{"formula": "Ru growth on the Ru(0001) surface by thermal ALD with Ru(EtCp)2 as precursor and O₃ followed by H₂ as co-reactants", "case": "doses: 10 Pa for 2 s then 100 Pa for 10 s then 100 Pa for 10 s, with 5 s purges", "xc": "a mean-field microkinetic model on optB88-vdW//rev-vdW-DF2 (worse than guessing on published processes)", "remark": "this model missed its lab check; the model has no sink for the precursor's carbon, so any that stays limits growth; no sign that the precursor is stable", "top of the ALD temperature window over a 50 to 400 °C sweep [°C]": 400}
{"formula": "ABC-type thermal ALD of Rh on Rh(111) (A = Rh(CH₂CHCH₂)₃, B = O₃, C = H₂)", "case": "doses: 10 Pa for 2 s then 100 Pa for 10 s then 100 Pa for 10 s, with 5 s purges", "xc": "a mean-field microkinetic model on optB88-vdW//rev-vdW-DF2 (worse than guessing on published processes)", "remark": "this model missed its lab check; depends on steps whose barriers are unknown; the model has no sink for the precursor's carbon, so any that stays limits growth; no sign that the precursor is stable", "top of the ALD temperature window over a 50 to 400 °C sweep [°C]": 400}
{"formula": "thermal ALD of Mo on Mo(110) from MoH2(EtCp)2, then O3, then H2", "case": "doses: 10 Pa for 2 s then 100 Pa for 10 s then 100 Pa for 10 s, with 5 s purges", "xc": "a mean-field microkinetic model on rev-vdW-DF2 (worse than guessing on published processes)", "remark": "this model missed its lab check; the precursor already loosens a ligand as it lands; the model has no sink for the precursor's carbon, so any that stays limits growth; no sign that the precursor is stable; saturation is unsure, as dense layers rebuild the surface; rests on which adsorbates are assumed to crowd each other; the precursor may go on decomposing, so the real window may end far lower; the film may be impure", "top of the ALD temperature window over a 50 to 400 °C sweep [°C]": 400}
{"formula": "IrF₆/Si₂H₆ thermal ALD process for Ir on Ir(111)", "case": "doses: 10 Pa for 2 s then 100 Pa for 10 s, with 5 s purges", "xc": "a mean-field microkinetic model on RPBE//rev-vdW-DF2 (worse than guessing on published processes)", "remark": "this model missed its lab check; some by-products' volatility is assumed; saturation is unsure, as dense layers rebuild the surface; near this end, etching may be this functional's error", "top of the ALD temperature window over a 50 to 400 °C sweep [°C]": 325}